Calculated properties

Calculations on Heusler Co2HfSn (space group Fm-3m, cubic) (pair: Hf Sn) with PET-OMATPES, in a cluster expansion on structures that the potential relaxed and DFT didn't (remark: or higher) yield a critical temperature for disordering predicted by a machine-learned interatomic potential's cluster expansion of 4000 K and a T for full site disorder (MLIP-based CE) of 4000 K.